DFT results

formula & symmetry & system & theory & remark & substitution energy [eV] \\
\hline
Mg3Ir2Cu & C2/m & Ag substituting for Ir, 1 in 8 & MACE-MPA-0 (machine-learned potential) & - & 0.08 \\
stannite Cu$_{2}$ZnSnS$_{4}$ & - & ruthenium replacing tin, 1 out of 4 & MS0 & doubtful: it includes the strain energy of another functional's geometry & 1.16 \\
AuI & Fddd, no. 70 & bromine replacing iodine, 1 out of 16 & DFT (r2SCAN) & doubtful: it includes the strain energy of another functional's geometry & -0.12 \\
Al$_{5}$AsSb$_{4}$ & I-4, no. 82 & bismuth replacing antimony, 1 out of 16 & MS1 & doubtful: it includes the strain energy of another functional's geometry & 0.60 \\
Pb4SSeTe2 & R-3m & As substituting for Se, 1 in 4 & DFT (PBEsol) & doubtful & 1.46 \\
TiSi2C3 & Imm2 & Al substituting for Si, 1 in 10 & LAK & doubtful: it includes the strain energy of another functional's geometry & 1.57 \\
galena (PbS) & Fm-3m & Ta substituting for Pb, 1 in 16 & DFT (PBEsol) & doubtful & 1.44 \\
TaZn7 & Fm-3m & Al substituting for Zn (next to 12 Zn), 1 in 28 & SG4 & - & -0.07 \\
TaWGe & P31m, no. 157 & vanadium replacing tantalum, 1 out of 9 & MACE-MPA-0 (machine-learned potential) & - & 0.41 \\
Sc$_{2}$HfRh$_{9}$ & P4/mmm, no. 123 & lutetium replacing scandium, 1 out of 8 & DFT (r2SCAN) & - & 0.28 \\
Pt$_{3}$Sn$_{2}$ & Cmcm, no. 63 & indium replacing tin (7-fold site), 1 out of 12 & DFT (PBEsol) & - & 0.39 \\
Ti$_{2}$NbB$_{4}$ & Immm, no. 71 & tin replacing niobium, 1 out of 5 & MS-PBEl & doubtful: it includes the strain energy of another functional's geometry & 5.98 \\